First-principles data

Compound & System & Functional & Remark & C 1s BE (vs. E$_{vac}$ of the adsorbate-free surface, one-point calibration to experiment) [eV] \\
\hline
Si0.5Ge0.5(100)-(2×1), with one Cl on each dimer atom & C atom (in C2H6, which has no bond to the surface; bonded to 3 H and C; one of 2 alike) of reacted InMe3 (split into CH3ClIn (with Cl from the slab, on Si) and C2H6 (with no bond to the surface)), coverage 0.82 per nm² & r²SCAN ΔSCF on r²SCAN+rVV10 geometries & its lab check passed, but had no case like this; one random arrangement of the alloy; other products may be lower & 289.70 \\
aminated monoclinic HfO2(001), with 3.8 bridging NH2 and 3.8 bridging OH per nm² & C atom (bonded to O and 2 C, and to N of the surface) of intact adsorbed hexafluoroacetylacetone (enol), coverage 0.95 per nm² & PBEsol ΔSCF on r²SCAN+rVV10 geometries & its lab check passed, but had no case like this; the surface is metastable, as it has a lower form; at best metastable, as a reacted form is lower; a bond of the surface opens & 292.34 \\
(001)-oriented anatase TiO$_{2}$ after surface hydroxylation (4.7 × 10¹⁴ terminal OH groups/cm²) & C atom (in C6H18N3O3Ti; bonded to 3 H and N; one of 5 alike) of the adsorbed product of the step O-Ti(NMe2)3* + O3 → O-Ti(NMe2)2(NMeCH2-OOOH)* (earlier: Ti(NMe2)4 binds at O-H and loses NMe2 as HNMe2), coverage 0.78 per nm² & PBEsol ΔSCF on r²SCAN+rVV10 geometries & its lab check passed, but had no case like this; the real surface's full reconstruction is left out; the product may have lower forms & 290.92 \\
uncovered (111) face of In$_{2}$O$_{3}$ in its bixbyite form & C atom (bonded to 3 H and N; one of 8 alike) of intact adsorbed Hf(NMe2)4, coverage 0.56 per nm² & HSE06 ΔSCF on r²SCAN+rVV10 geometries & its lab check passed, but had no case like this & 290.84 \\